Computed values

Compound & Symmetry & Case & Method & Remark & Result \\
\hline
MgNiP & I4/mmm, #139 & - & PBEsol+DMFT & - & max. long-lived d moment (PM state) 0.055 μB; largest instantaneous d-shell magnetic moment 0.935 μB; quasi-particle mass in units of the bare band mass 1.169 \\
K$_5$AuI$_4$ & C2/m, #12 & - & r2SCAN & - & electron effective mass m* 0.94 m_0 \\
TiCu2Pd & P4/mmm & - & HSE06 & - & DOS within ~0.4 eV of E$_F$ 0.435 states/eV per atom; spin polarization ratio near the Fermi energy 28.23 %; maximum spin magnetic moment on a single atom 1.259 μB \\
Rb2V2Br5Cl & Amm2 & - & LDA & not the ground state; doubtful: it includes the strain energy of another functional's geometry & E$_f$ -1.53 eV/atom \\
Ti$_2$Sn$_2$Te$_3$SSe$_4$ & P1, #1 & - & TASK & - & m$_h$* (harmonic average over directions) 0.733 m_0 \\
TiNbSe$_4$ & P2/m, #10 & ε$_{biax}$ = -2% in the (001) plane & HSE06+D3(BJ) & without LO-TO splitting & highest optical phonon frequency at Γ 352 cm-1 \\
LaIrH$_6$ & R-3m, #166 & - & r2SCAN & - & a 4.673 Å; lattice parameter c 11.92 Å; crystal density 7.452 g cm⁻³; ⟨d$_{NN}$⟩ 1.769 Å; min. H–1NN distance 1.654 Å; maximum first-shell bond length around hydrogen 1.654 Å \\
molybdenum diphosphide & C2/m, #12 & - & HSE06 & - & θ$_D$ from elastic constants 642.8 K \\
BaHBrCl & Pm, #6 & ε$_{biax}$ = +1% in the (001) plane & r2SCAN+D4 & - & mean atomic volume 27.1 Å³ per atom \\
CoTaO3 & R-3 & on the lattice of CoVO3 & HSE06 & doubtful & theoretical band gap E$_g$ 0.42 eV \\
GeC$_7$ & P-43m, #215 & - & PBEsol & - & mean atomic volume 7.1 Å³ per atom \\
Pb$_3$GeS$_4$ & Amm2, #38 & - & LDA & - & electron effective mass m* 0.22 m_0 \\